VASP (PBE, k-mesh) gives OV⁰ (3C-SiC host, strain in %: 0, 0, −2) a ZPL energy of 1.047 eV, a Huang-Rhys (HR) factor S of 1.22 and an excited-state radiative lifetime of 71.6 ns.
Our DFT code (PBE) gives the neutral VV center in 3C-SiC with three Ge cap atoms under (+2, +2, +2)% strain a ZPL energy of 1.222 eV, a Huang-Rhys (HR) factor S of 0.999 and a z-axis Stark dipole moment of -4.86 D.
ΔSCF with r2SCAN (spin-purified singlet) predicts that hBN with C on B(0,0) B(1,-1) B(1,0) N(0,-1) N(1,-1) N(1,1) at (+1, 0)% strain has a ZPL energy of 1.678 eV.
Our DFT code (PBE) predicts that the NV⁻ colour centre in diamond with strain components (−1%, −1%, 0%) has a ZPL energy of 1.999 eV, a Huang-Rhys (HR) factor S of 2.21 and a z-axis Stark dipole moment of 3.06 D.